First-principles data

When antiperovskite Mg$_3$AsN is calculated with HSE06 hybrid DFT, the calculated bandgap is 2.31 eV.
We ran r2SCAN meta-GGA on CuAgC in P2/m and found that its ΔE$_f$ is 0.10 eV per atom.
We ran r2SCAN+rVV10 on Ni2Sc2Te5 in R-3m and found that its crystal density is 6.23 g/cm3, its decomposition energy (negative if stable) is 51 meV per atom, its E$_{coh}$ is 4.26 eV per atom and its electronic density of states at the Fermi level N(E$_F$) is 0.31 per eV per atom.
When V5O6 in P3112 is calculated with r2SCAN meta-GGA, the largest site-resolved magnetic moment is 1.89 Bohr magnetons, the μ_0M_s is 0.00 T and the lowest energy among non-FM spin configurations, referenced to FM is -270 meV per magnetic atom.
We ran r2SCAN meta-GGA on tetragonal SrTa$_3$Au in I4mm, #107 (remark: the magnetic order is undecided) and found that its largest site-resolved magnetic moment is 0.09 Bohr magnetons, its μ_0M_s is 0.03 T, its spin polarization ratio at the Fermi energy (absolute value) is 6 % and its lowest energy among non-FM spin configurations, referenced to FM is 1 meV per magnetic atom.
We ran r2SCAN+U on tetragonal CrNbVO$_6$ in P$\bar{4}$2$_1$m, #113 and found that its calculated smallest valence-to-conduction band separation at the same k-point is 1.00 eV.
We ran r2SCAN meta-GGA on ErRu₃O₉ in No. 164 and found that its shear modulus is 53 GPa and its modulus of elasticity in tension is 139 GPa.
We ran r2SCAN+rVV10 on tetragonal Al$_2$GeS in I$\bar{4}$2d, #122 and found that its cell volume per atom is 21.7 Å³/atom.
When trigonal Co$_3$Ni$_3$C in P$\bar{3}$1m, #162 is calculated with r2SCAN meta-GGA, the crystal density is 8.53 g/cm3, the decomposition energy (negative if stable) is 193 meV per atom, the E$_{coh}$ is 4.94 eV per atom and the electronic density of states at the Fermi level N(E$_F$) is 0.67 per eV per atom.
When tetragonal Zn$_2$OS in I$\bar{4}$2d, #122 is calculated with r2SCAN+rVV10, the crystal density is 4.93 g/cm3, the decomposition energy (negative if stable) is 62 meV per atom and the E$_{coh}$ is 3.58 eV per atom.
When tetragonal VMn$_2$ in I4/mmm, #139 is calculated with PBEsol+DMFT at 600 K with a fixed double counting, paramagnetic, the gap in the paramagnetic DMFT spectral function is 0.0 eV, the DMFT mass enhancement is 3.50, the DMFT electronic specific heat coefficient per formula unit is 52.3 mJ/(mol K²), the largest unscreened (instantaneous) local moment along one axis within DMFT is 2.76 Bohr magnetons and the long-time local moment from DMFT is 1.92 Bohr magnetons.
When triclinic Mg$_4$In$_2$O$_6$(O$_2$) in P$\bar{1}$, #2 is calculated with r2SCAN meta-GGA, the cell volume per atom is 11.6 Å³/atom.
We ran DFT (PBEsol) on Fe3CuAl4 in I4/mmm and found that its cell volume per atom is 11.8 Å³/atom.
When monoclinic BaSrTiF$_6$ in P2$_1$/m, #11 is calculated with r2SCAN+U, the largest site-resolved magnetic moment is 1.37 Bohr magnetons, the μ_0M_s is 0.00 T and the lowest energy among non-FM spin configurations, referenced to FM is -2 meV per magnetic atom.
When triclinic Ba$_2$PdMoTe$_4$ in P1, #1 is calculated with r2SCAN meta-GGA, the cell volume per atom is 33.5 Å³/atom.
We ran r2SCAN meta-GGA on monoclinic CaAgCuCl$_4$ in P2$_1$/c, #14 and found that its magnetic moment is 0.00 μB/atom.
We ran r2SCAN meta-GGA on cubic TiV$_2$Al in F$\bar{4}$3m, #216 and found that its largest site-resolved magnetic moment is 2.02 Bohr magnetons, its μ_0M_s is 0.02 T and its spin polarization ratio at the Fermi energy (absolute value) is 30 %.
We ran r2SCAN meta-GGA on Ti2Pt3Ag in Pmc21 and found that its cell volume per atom is 15.8 Å³/atom.
When the (10-10) surface of Be4SiN4 in P63mc is calculated with r2SCAN meta-GGA, the surface energy is 1.82 J/m².
When tetragonal Li$_2$ZnGe in I4/mmm, #139 (treated as non-magnetic) is calculated with r2SCAN meta-GGA, the ΔE$_f$ is -0.24 eV per atom.
We ran r2SCAN meta-GGA on the tetragonal TaNb$_4$Fe$_4$P$_4$ (121) surface in I4/m, #87 and found that its surface energy is 2.09 J/m².
We ran HSE06+D3 on monoclinic Cu$_2$SiO$_3$(SeO$_3$) in P2$_1$/c, #14 and found that its largest site-resolved magnetic moment is 0.76 Bohr magnetons, its μ_0M_s is 0.00 T and its lowest energy among non-FM spin configurations, referenced to FM is -5 meV per magnetic atom.
When trigonal LiTi$_2$S$_3$Cl$_3$ in P$\bar{3}$1m, #162 is calculated with HSE06 hybrid DFT, the calculated smallest valence-to-conduction band separation at the same k-point is 1.25 eV.
We ran r2SCAN meta-GGA on monoclinic GdSc$_3$O$_6$ in Pc, #7 and found that its calculated smallest valence-to-conduction band separation at the same k-point is 4.59 eV.